DFT results

With GFN1-xTB (tight binding), we obtain for Ga₃PAs₂ (P3m1) a mean atomic volume of 23.5 Å³/atom.
Calculations on WTi₃O₈ (C222) ((010) biaxial strain, ε = +3%) with DFT-PBEsol (remark: doubtful) yield a strain energy Es of 17.75 meV atom⁻¹.
With DFT-PBE, we obtain for Pb₂HfGeN₄ (Cm) (uniaxial strain ε = +1% along [100]) a maximum first-shell Hf–neighbour separation r_max of 2.076 Å and an average strain perpendicular to the loading direction of -0.235 %.
With PET-MAD-S 1.6 (machine-learned potential), we obtain for Pb₃CdSeTe₃ (Amm2) a mean atomic volume of 33.6 Å³/atom.